First-principles data

monoclinic HfO2 [P2_1/c, #14], Mo(i) defect, total magnetic moment 1 μB for q = +3 and 2 μB for q = +2, metastable configuration at q = +2 by r2SCAN (remark: a lower electronic state was found; the host also self-traps holes; such barriers missed their lab check, and real ones can be far lower) -> classical capture barrier from the configuration-coordinate curves (hole capture at charge +2) 0.50 eV, Marcus capture barrier (hole capture at charge +2) 0.25 eV